Compound  System  Method  Remark  Result
InGaZnO4 quenched into the amorphous state at 270 K ps⁻¹  In atom (bonded to 6 O; 3.98 Å from the defect) at an O vacancy holding two H (charge +2; as one H on metal and a hydroxyl; the missing O was bonded to 2 In and 2 Zn; nearest metals Zn at 1.7 Å, Zn at 1.9 Å, In at 2.9 Å, In at 3.4 Å and Ga at 3.5 Å)  HSE06 on r²SCAN geometries  such values missed their lab check, which had only other elements; a learned potential made the glass; includes a lasting rearrangement of the glass  C_Q (e²qQ/h) of ¹¹⁵In 281 MHz
amorphous indium zinc oxide with an atomic In:Zn ratio of 5:1  In atom (bonded to 6 O; 3.63 Å from the defect) at an O vacancy (charge +2; the missing O was bonded to 3 In and 1 Zn; nearest metals Zn at 2.5 Å, In at 2.6 Å, In at 2.7 Å, In at 2.7 Å and In at 3.0 Å)  LAK on r²SCAN geometries  such values missed their lab check, which had only other elements; a learned potential made the glass; the sign means little, as η is near 1  C_Q (e²qQ/h) of ¹¹⁵In -219 MHz
amorphous form of In2O3  In atom (bonded to 6 O at 2.11 to 2.31 Å) (the highest in coupling of 3 such), defect-free quenched configuration #3  r²SCAN with semicore states  such values missed their lab check, which had only other elements; a learned potential made the glass  C_Q (e²qQ/h) of ¹¹⁵In 214 MHz
amorphous In-Ga-Zn oxide (In:Ga:Zn = 1:2:1)  In atom (bonded to 5 O; 2.49 Å from the defect) at interstitial H (charge +1; as a hydroxyl; nearest metals In at 2.5 Å, Ga at 2.5 Å, In at 2.6 Å, Ga at 3.0 Å and Ga at 3.0 Å)  HSE06 on r²SCAN geometries  such values missed their lab check, which had only other elements; a learned potential made the glass; includes a lasting rearrangement of the glass  C_Q (e²qQ/h) of ¹¹⁵In -223 MHz
amorphous mixed oxide of indium, gallium and zinc in the atomic proportions 2:1:1  In atom (bonded to 5 O; 2.15 Å from the defect) at an O vacancy holding one H (charge -1; as H on metal; the missing O was bonded to 1 In, 1 Ga and 1 Zn; nearest metals In at 2.2 Å, In at 2.6 Å, Ga at 3.3 Å, Zn at 3.6 Å and Ga at 3.8 Å)  LAK on r²SCAN geometries  such values missed their lab check, which had only other elements; a learned potential made the glass; it may ionize in a larger cell; metals trap two of the electrons, and in HSE06 such forms are almost never as stable as charge +1; includes a lasting rearrangement of the glass  C_Q (e²qQ/h) of ¹¹⁵In 298 MHz
amorphous indium gallium oxide with an atomic In:Ga ratio of 3:1  In atom (bonded to 6 O at 2.03 to 2.33 Å), defect-free quenched configuration #1  r2SCAN meta-GGA  such values missed their lab check, which had only other elements; a learned potential made the glass  C_Q (e²qQ/h) of ¹¹⁵In 198 MHz; quadrupolar asymmetry parameter η_Q 0.81
amorphous mixed oxide of indium, gallium and zinc in the atomic proportions 3:1:2  In atom (bonded to 5 O; to 6 O without the defect; 3.42 Å from the defect) at an O vacancy holding two H (charge 0; as two H on metals; the missing O was bonded to 1 In, 1 Ga and 2 Zn; nearest metals Zn at 1.9 Å, Ga at 1.9 Å, Zn at 2.2 Å, In at 2.8 Å and Ga at 3.4 Å)  r2SCAN meta-GGA  such values missed their lab check, which had only other elements; a learned potential made the glass  C_Q (e²qQ/h) of ¹¹⁵In 218 MHz; quadrupolar asymmetry parameter η_Q 0.56
amorphous In-Ga-Zn oxide (In:Ga:Zn = 4:2:3)  In atom (bonded to 5 O at 2.06 to 2.26 Å), defect-free, quenched sample 3  r2SCAN meta-GGA  such values missed their lab check, which had only other elements; a learned potential made the glass  C_Q (e²qQ/h) of ¹¹⁵In -207 MHz; quadrupolar asymmetry parameter η_Q 0.63
amorphous In-Ga-Zn oxide (In:Ga:Zn = 4:1:1)  In atom (bonded to 5 O at 2.05 to 2.23 Å), defect-free, quenched sample 1  r2SCAN meta-GGA  such values missed their lab check, which had only other elements; a learned potential made the glass; the sign means little, as η is near 1  C_Q (e²qQ/h) of ¹¹⁵In 307 MHz; quadrupolar asymmetry parameter η_Q 0.92
amorphous In-Ga-Zn oxide (In:Ga:Zn = 5:1:3)  In atom (bonded to 5 O at 2.05 to 2.22 Å), defect-free, quenched sample 4  LAK on r²SCAN geometries  such values missed their lab check, which had only other elements; a learned potential made the glass  C_Q (e²qQ/h) of ¹¹⁵In 172 MHz
amorphous In-Ga-Zn oxide (In:Ga:Zn = 2:2:1)  In atom (bonded to 6 O; to 5 O without the defect; 2.70 Å from the defect) at interstitial H (charge +1; as a hydroxyl; nearest metals Ga at 2.4 Å, Zn at 2.6 Å, In at 2.7 Å, Ga at 2.8 Å and In at 2.9 Å)  LAK on r²SCAN geometries  such values missed their lab check, which had only other elements; a learned potential made the glass  C_Q (e²qQ/h) of ¹¹⁵In -361 MHz